Calculated properties

## La₆AlSb₂, thin (101̄0)-oriented layer, thickness ≈ 7 Å, indices referred to the ordered cell, Lu substituted for the outermost La
HSE06 results
work function: 3.15 eV

## CrIr (P-6m2), (11-20) surface, 4.0 Å film
PBEsol results
work function: 4.89 eV